Simulation summary

With DFT-HSE06, we obtain for the Ga<sub>Si</sub>-Ni<sub>i</sub> associate in diamond cubic elemental silicon (charge 0, spin 1/2, about Cs symmetry, nucleus: Ni with 5 Si at 2.31 to 2.36 Å and 1 Ga at 2.37 Å, part of the defect and with the most spin) (remark: transition-metal guests' couplings missed their lab check; the orbital term is left out, and may be large) an axial ⁶¹Ni hyperfine coupling b (A∥ = a + 2b) of 46.9 MHz.

Calculations on Ni<sub>Al</sub> in alpha-aluminium oxide (space group R-3c) (charge 0, spin 1/2, about C1 symmetry, nucleus: Ni with 6 O at 1.87 to 2.01 Å, part of the defect and with the most spin) with PBEsol on HSE06 geometries (remark: transition-metal guests' couplings missed their lab check; the orbital term is left out, and may be large) yield an axial ⁶¹Ni hyperfine coupling b (A∥ = a + 2b) of 69.4 MHz.

Calculations on Ni<sub>C</sub> in diamond (carbon) (charge +1, spin 1/2, about C2v symmetry, nucleus: Ni with 4 C at 1.75 to 1.78 Å, part of the defect and with the most spin) with PBEsol on HSE06 geometries (remark: transition-metal guests' couplings missed their lab check; the orbital term is left out, and may be large) yield an axial ⁶¹Ni hyperfine coupling b (A∥ = a + 2b) of -45.2 MHz.